Calculated properties

crystal & space group & method & G-modulus [GPa] & modulus of elasticity in tension [GPa] \\
\hline
MgPdAs & F-43m & PBEsol & 22 & 62 \\
BaLaMoTcO$_6$ & Pc & r2SCAN+U & 75 & 197 \\
LiIn2GaAs2Se2 & P-4m2 & r2SCAN+rVV10 & 23 & 59 \\
NaBaMgGeN3 & C2/m & r2SCAN & 58 & 144 \\
calcium lutetium hafnium nitride (CaLu$_4$Hf$_3$N$_8$) & R$\bar{3}$m & r2SCAN & 168 & 399 \\
scandium indium telluride (Sc$_3$In$_2$Te$_6$) & C2/m & r2SCAN+rVV10 & 23 & 58 \\
HgNbHSe$_2$ & P$\bar{6}$m2 & r2SCAN+rVV10 & 21 & 55 \\
LuWB4 & Pbam & r2SCAN & 204 & 475 \\
tin arsenide (SnAs) & C2/m & r2SCAN+rVV10 & 22 & 54 \\
GeNb$_9$O$_9$Cl$_{20}$F & Cm & r2SCAN & 15 & 36 \\
Sc$_4$TaV$_3$Ir$_8$Sb$_8$ & P$\bar{4}$ & r2SCAN & 70 & 182 \\
2H-AuAlO2 & P63/mmc & r2SCAN & 78 & 205 \\
tungsten molybdenum sulfide (WMoS$_4$) & Pmmn & r2SCAN+rVV10 & 34 & 85 \\
scandium zirconium nitride (ScZrN) & P$\bar{6}$m2 & r2SCAN & 68 & 172 \\
PbCuGe₂O₆ & P2₁/c, no. 14 & r2SCAN+U & 45 & 119 \\
copper titanium oxide (CuTi$_2$O$_5$) & C2/c & r2SCAN+U & 68 & 180 \\
LiHfPdIn & F-43m & r2SCAN & 66 & 166 \\
AgCuCdSiTe4 & I-4 & r2SCAN+rVV10 & 19 & 50 \\
zirconium titanium nitride (ZrTiN$_2$) & I4$_1$/amd & r2SCAN & 169 & 420 \\
scandium germanide (ScGe$_2$) & Cmcm & r2SCAN & 60 & 147 \\
ScC & P-62m & r2SCAN & 105 & 259 \\
barium palladium sulfide (Ba$_5$Pd$_4$S) & P4$_2$/mmc & PBEsol & 17 & 45 \\
Mg6ZnVO8 & P4/mmm & r2SCAN+U & 121 & 295 \\
lanthanum copper gallium oxide (LaCu$_3$Ga$_4$O$_{12}$) & Im$\bar{3}$ & r2SCAN+U & 113 & 288 \\
lithium indium selenide (LiIn$_3$Se$_4$) & Pm$\bar{3}$m & r2SCAN & 32 & 81 \\
rhodium vanadium oxide (Rh$_{11}$VO$_{18}$) & P3 & r2SCAN+U & 108 & 283 \\
barium strontium lead telluride (Ba$_2$SrPbTe$_4$) & Pmma & r2SCAN+rVV10 & 20 & 51 \\
indium aluminum sulfide (InAlS$_3$) & P6$_1$ & r2SCAN & 19 & 47 \\
rhombohedral perovskite KNbO$_3$ & - & r2SCAN & 41 & 111 \\
thallium calcium sulfide (Tl$_2$CaS$_2$) & R$\bar{3}$m & r2SCAN+rVV10 & 17 & 42 \\
Li$_2$Ti$_3$Fe$_2$Co$_2$Ge$_3$ & Imm2 & r2SCAN+rVV10 & 114 & 281 \\
SiTe & Cmc2$_1$ & r2SCAN+D4 & 17 & 43 \\